Calculated properties

monoclinic HfO2 (P21/c), S on O's site next to Sc on Hf's site, charge 0, spin 1/2, on the O site with 3 Hf at a mean 2.08 Å, about C1 symmetry, nucleus: Sc with 6 O at 2.06 to 2.39 Å and 1 S at 2.41 Å, part of the defect, 2.41 Å from the atom with the most spin by r2SCAN on HSE06 geometries (remark: not checked against measurements; this charge is never the stable one) → e²qQ/h of ⁴⁵Sc 20.2 MHz